compound, symmetry, system, functional, remark, principal ¹⁷O hyperfine value (smallest in size) [MHz], principal ¹⁷O hyperfine value (middle in size) [MHz], principal ¹⁷O hyperfine value (largest in size) [MHz], core-polarization part of the isotropic ¹⁷O hyperfine coupling [MHz]
hexagonal La2O3, -, "point defect Vac(O), charge -2, spin 1, on the O site with 4 La at a mean 2.39 Å, about C3v symmetry, nucleus: O with 4 La at 2.35 to 2.48 Å, 7.78 Å from the atom with the most spin", HSE06, -, 2.25, 2.25, 2.75, -0.07
α-Al2O3, R-3c, "F on O's site next to a vacancy of Al, charge -1, spin 1/2, about C1 symmetry, nucleus: O with 3 Al at 1.87 to 1.94 Å, with the most spin", HSE06, -, 70.0, 70.4, -300, 103
alpha-quartz SiO2, P3221, "F(O)-Vac(Si) complex, charge 0, spin 1/2, about C1 symmetry, nucleus: O with 1 Si at 1.65 Å, with the most spin", HSE06, -, 95.7, 97.6, -308, 113
monoclinic HfO2, -, "H(i)-O(i) complex, charge 0, spin 1/2, about C1 symmetry, nucleus: O with 1 O at 2.02 Å, 3 Hf at 2.18 to 2.19 Å and 1 H at 2.28 Å, with the most spin", HSE06, this charge is never the stable one, 63.6, 64.0, -271, 96.6
wurtzite ZnO, -, "point defect Pt(Zn), charge +1, spin 1/2, about Cs symmetry, nucleus: O with 3 Zn at 1.93 to 2.03 Å and 1 Pt at 2.03 Å, 2.03 Å from the atom with the most spin, mean of 2 alike", HSE06, -, 1.48, 3.58, -22.9, 5.77
InGaZnO4, P2/m, "Li(Zn)-Vac(O) complex, Ga and Zn ordered in rows, charge 0, spin 1/2, on the O site with 3 In and 1 Zn at a mean 2.12 Å, about Cs symmetry, nucleus: O with 1 Ga at 1.98 Å and 3 In at 2.19 to 2.23 Å, 2.19 Å from the atom with the most spin, mean of 2 alike", HSE06, this charge is never the stable one, -69.4, -70.6, -99.4, 6.32
rutile (TiO2), -, "point defect Cu(Ti), charge -2, spin 1/2, about C2h symmetry, nucleus: O with 2 Ti at 1.85 to 1.94 Å and 1 Cu at 1.97 Å, 1.97 Å from the atom with the most spin, mean of 2 alike", HSE06, -, -30.1, -30.7, -63.0, 8.50
c-In2O3, -, "point defect Zn(In), charge +1, spin 1, on the In site with 6 O at a mean 2.19 Å, about C2 symmetry, nucleus: O with 4 In at 2.14 to 2.29 Å, 2.66 Å from the atom with the most spin, mean of 2 alike", HSE06, "a lower, rearranged state exists", 1.71, 1.90, -23.5, 7.28
β-Ga2O3, -, "point defect Cr(Ga), charge +1, spin 1, on the Ga site with 6 O at a mean 2.00 Å, about Cs symmetry, nucleus: O with 1 Cr at 1.85 Å and 2 Ga at 1.89 Å, 1.85 Å from the atom with the most spin", HSE06, -, -0.43, 4.88, 17.5, -4.51
zircon-type HfSiO4, -, "Vac(O)-Vac(Si) complex, charge -1, spin 1/2, about C1 symmetry, nucleus: O with 2 Hf at 2.05 to 2.13 Å and 1 O at 2.22 Å, with the most spin", HSE06, this charge is never the stable one, 66.5, 68.4, -322, 111
monoclinic ZrO2, P21/c, "point defect As(O), charge +2, spin 1/2, on the O site with 3 Zr at a mean 2.09 Å, about C1 symmetry, nucleus: O with 1 As at 1.90 Å and 3 Zr at 2.21 to 2.24 Å, 1.9 Å from the atom with the most spin", HSE06, this charge is never the stable one, -7.33, -9.79, -38.8, 6.87
α-quartz GeO2, P3121, "point defect N(O), charge +1, spin 1, about C1 symmetry, nucleus: O with 2 Ge at 1.72 to 1.77 Å, 2.79 Å from the atom with the most spin", HSE06, "a lower, rearranged state exists", 0.55, 1.24, -11.4, 3.30
β-Si3N4, -, "Mg(Si)-O(N) complex, charge +1, spin 1, on the N site with 3 Si at a mean 1.74 Å, about C1 symmetry, nucleus: O with 2 Si at 1.68 to 1.71 Å and 1 Mg at 1.94 Å, part of the defect, 3.24 Å from the atom with the most spin", HSE06, -, 0.31, 0.78, 0.99, 0.12
antiferrodistortive SrTiO3, -, "point defect Vac(Ti), charge -3, spin 1/2, about C1 symmetry, nucleus: O with 2 Ti at 1.97 to 2.07 Å and 3 Sr at 2.70 to 2.80 Å, 2.33 Å from the atom with the most spin", HSE06, this charge is never the stable one; some of the distortion may be the host's own, -4.69, -5.60, -138, 38.5